{"formula": "lanthanum yttrium gallium silicide (LaYGaSi)", "sg": "Amm2", "xc": "r2SCAN", "mean density of states in a window of roughly ±0.2 eV centred on EF [states/eV per atom]": 0.747, "Fermi velocity averaged over the Fermi surface [10⁵ m/s]": 2.804, "ħω_p (directional average) [eV]": 3.044, "orientationally averaged ρλ figure of merit [10⁻¹⁶ Ω m²]": 19.08}
{"formula": "tantalum nickel phosphide (TaNiP)", "sg": "P-6m2", "xc": "LDA", "mean density of states in a window of roughly ±0.2 eV centred on EF [states/eV per atom]": 0.161, "Fermi velocity averaged over the Fermi surface [10⁵ m/s]": 3.563}